| Crystal | Symmetry | Theory | Result |
|---|---|---|---|
| tetragonal In2Ni9Tb | #127 | r2SCAN meta-GGA | Tb 5d contribution to N(E<sub>F</sub>) in states per eV per Tb atom 0.31; Ni 3d contribution to N(E<sub>F</sub>) in states per eV per Ni atom 0.81; In 5s contribution to N(E<sub>F</sub>) in states per eV per In atom 0.060; In 5p contribution to N(E<sub>F</sub>) in states per eV per In atom 0.25 |
| tetragonal Sc<sub>2</sub>AlSnC | P4/mmm | r2SCAN meta-GGA | Sc 3d contribution to N(E<sub>F</sub>) in states per eV per Sc atom 0.78; Al 3p contribution to N(E<sub>F</sub>) in states per eV per Al atom 0.28; Sn 5s contribution to N(E<sub>F</sub>) in states per eV per Sn atom 0.052; Sn 5p contribution to N(E<sub>F</sub>) in states per eV per Sn atom 0.15; C 2p contribution to N(E<sub>F</sub>) in states per eV per C atom 0.14 |
| rhombohedral La<sub>3</sub>Ag<sub>2</sub>Al<sub>7</sub> | R-3m | r2SCAN meta-GGA | La 5d contribution to N(E<sub>F</sub>) in states per eV per La atom 0.75; La 4f contribution to N(E<sub>F</sub>) in states per eV per La atom 0.069; Ag 4d contribution to N(E<sub>F</sub>) in states per eV per Ag atom 0.041; Al 3p contribution to N(E<sub>F</sub>) in states per eV per Al atom 0.26 |
| tetragonal Pd<sub>7</sub>InBi<sub>2</sub>Te<sub>2</sub> | I4/mmm | r2SCAN meta-GGA | Te 5p contribution to N(E<sub>F</sub>) in states per eV per Te atom 0.58 |
| tetragonal PtCuZn<sub>2</sub> | I4/mmm | r2SCAN meta-GGA | Pt 5d contribution to N(E<sub>F</sub>) in states per eV per Pt atom 0.21; Cu 3d contribution to N(E<sub>F</sub>) in states per eV per Cu atom 0.12; Zn 3d contribution to N(E<sub>F</sub>) in states per eV per Zn atom 0.007 |
| orthorhombic CaNiSi<sub>2</sub> | Cmcm | r2SCAN meta-GGA | Ca 3d contribution to N(E<sub>F</sub>) in states per eV per Ca atom 0.28; Ni 3d contribution to N(E<sub>F</sub>) in states per eV per Ni atom 0.45; Si 3p contribution to N(E<sub>F</sub>) in states per eV per Si atom 0.32 |
| tetragonal Li<sub>4</sub>MgPt<sub>2</sub>In | P-4m2 | r2SCAN meta-GGA | Pt 5d contribution to N(E<sub>F</sub>) in states per eV per Pt atom 0.19; In 5s contribution to N(E<sub>F</sub>) in states per eV per In atom 0.083; In 5p contribution to N(E<sub>F</sub>) in states per eV per In atom 0.75 |
| orthorhombic TbPdSn | Pnma | r2SCAN meta-GGA | Tb 5d contribution to N(E<sub>F</sub>) in states per eV per Tb atom 0.58; Pd 4d contribution to N(E<sub>F</sub>) in states per eV per Pd atom 0.22; Sn 5s contribution to N(E<sub>F</sub>) in states per eV per Sn atom 0.023; Sn 5p contribution to N(E<sub>F</sub>) in states per eV per Sn atom 0.45 |